DFT results

Within r2SCAN+rVV10, Mn2CrSe6 (space group C2/m) (at 600 K) (remark: metallic, and in good metals electrons carry most of the heat; the lattice part leaves out scattering by electrons, so may be too high) is found to have a lattice thermal conductivity of 5.9 W/m-K, a lattice thermal conductivity κ_pure of isotopically pure material of 5.9 W/m-K, a κL at 100 nm grain size of 4.3 W/m-K, a lattice thermal diffusivity αL of 3.0 mm²/s, a CV of 1.92 MJ/(m³ K) and a mode-heat-capacity-weighted average anharmonic linewidth as a percentage of frequency of 1.6.